DFT results

| Compound | Case | Theory | Remark | Packing density with the lowest energy per molecule (out of 3.47, 3.97 and 4.63) [molecules/nm²] |
|---|---|---|---|---|
| bare Ag(111) | ordered monolayer of the phosphonic acid C2H7O3P (R-PO(OH)2 → RPO3H* + ½ H2, R = ethyl) | BEEF-vdW on rev-vdW-DF2 geometries | this kind of calculation missed its lab check | 3.97 |